With hybrid DFT (HSE06), we obtain for Y2CS [#160] a volume of 18.9 Å³ per atom.
With DFT-LDA, we obtain for rock-salt NbC [Fm-3m] a density of states within about 0.4 eV of the Fermi level of 0.352 states/eV per atom.